DFT results

compound, space group, method, result
BiCrSe2, P21/m, r2SCAN+rVV10, average QTAIM charge of Bi 0.41 e; average QTAIM charge of Cr 1.26 e; average QTAIM charge of Se -0.84 e
SrFeSi, P4/nmm, r2SCAN+rVV10, average QTAIM charge of Sr 1.21 e; average QTAIM charge of Fe 0.01 e; average QTAIM charge of Si -1.22 e
VW2Cr, P4/mmm, r2SCAN, average QTAIM charge of V 0.76 e; average QTAIM charge of W -0.48 e; average QTAIM charge of Cr 0.21 e
NaGdTiO4, P4/nmm, r2SCAN, average QTAIM charge of Na 0.89 e; average QTAIM charge of Gd 2.15 e; average QTAIM charge of Ti 2.28 e; average QTAIM charge of O -1.33 e